{"formula": "neptunium hydride (NpH₃)", "sg": "P-3m1", "xc": "GAM", "magnetization M [Bohr magnetons per atom]": 0.0}
{"formula": "BaMoF6", "sg": "R-3", "case": "+2.25% shear strain between [11-20] and [0001]", "xc": "GGA-PBEsol", "magnetization M [Bohr magnetons per atom]": 0.2}
{"formula": "RbLiRhF6", "sg": "P312", "xc": "GGA-PBEsol", "magnetization M [Bohr magnetons per atom]": 0.1}
{"formula": "ScCr2Ge2", "sg": "I4/mmm", "case": "-1.5% biaxial strain in the (001) plane", "xc": "optB88-vdW", "magnetization M [Bohr magnetons per atom]": 0.0}
{"formula": "barium palladium nickel antimonide (Ba₂PdNiSb₂)", "sg": "P-6m2", "case": "+1.2% (0001) biaxial strain", "xc": "GGA-PBEsol", "magnetization M [Bohr magnetons per atom]": 0.1}
{"formula": "Nd-Co-Al compound Nd₂Co₂Al", "sg": "Immm", "case": "under 5 GPa", "xc": "r²SCAN", "magnetization M [Bohr magnetons per atom]": 1.3}
{"formula": "ordered ReO3-type ZrFeF₆", "xc": "GGA-PBEsol", "magnetization M [Bohr magnetons per atom]": 0.5}
{"formula": "Zr-Ti-Co compound ZrTi₄Co", "sg": "P4/mmm", "xc": "TM", "magnetization M [Bohr magnetons per atom]": 0.1}
{"formula": "potassium uranium copper sulfide (KUCuS₃)", "sg": "Cmcm", "case": "[001] axis strained uniaxially by +1%", "xc": "AM05", "magnetization M [Bohr magnetons per atom]": 0.3}
{"formula": "cobalt manganese vanadium sulfide (CoMnVS₄)", "sg": "Cm", "case": "magnetic configuration: parallel", "xc": "MS-PBEl", "magnetization M [Bohr magnetons per atom]": 0.1}
{"formula": "plutonium iridium silicide (PuIr₂Si₂)", "sg": "P4/nmm", "case": "[110] axis strained uniaxially by +2.25%", "xc": "r²SCAN", "remark": "not the ground state", "magnetization M [Bohr magnetons per atom]": 1.0}
{"formula": "iron boride (Fe₃B)", "sg": "I-42m", "case": "+3% biaxial strain parallel to (001), zero out-of-plane strain", "xc": "GGA-PBEsol", "magnetization M [Bohr magnetons per atom]": 1.4}
{"formula": "Sc2MnTeO8", "sg": "Cmmm", "case": "spins alternating (110) planes", "xc": "GGA-PBEsol", "magnetization M [Bohr magnetons per atom]": 0.0}
{"formula": "Ta2CrFe", "sg": "P42/mmc", "xc": "v2-sregTM", "magnetization M [Bohr magnetons per atom]": 0.0}
{"formula": "Fe-Ni compound Fe₇Ni", "sg": "Fm-3m", "xc": "GGA-PBEsol", "remark": "not the ground state; doubtful: a reported test of magnetic order or of stability may not show what is said of it", "magnetization M [Bohr magnetons per atom]": 0.8}
{"formula": "vanadium titanium oxide (V₂Ti₂O₇)", "sg": "C2/m", "xc": "GGA-PBEsol", "magnetization M [Bohr magnetons per atom]": 0.4}